Calculated properties

CrNaS₂ (space group P3̄m1), lattice parameters set to NaRhS₂ values
functional: DFT (LDA)
net spin moment: 0.7 μ_B/atom

wurtzite MnTe, (101̄0)-plane biaxial strain: -2%
functional: DFT-PBEsol
remark: not the ground state
net spin moment: 2.5 μ_B/atom